| crystal | symmetry | theory | result |
|---|---|---|---|
| Y-Ni-Ga compound YNi₂Ga₃ | P6/mmm, hexagonal | r²SCAN | nearest neighbours (Ni–Ga) 2.46 Å; nearest neighbours (Y–Ni) 2.83 Å |
| Ho-Mn compound HoMn₁₂ | I4̄m2, tetragonal | r²SCAN | nearest neighbours (Mn–Mn) 2.51 Å; nearest neighbours (Ho–Mn) 3.12 Å |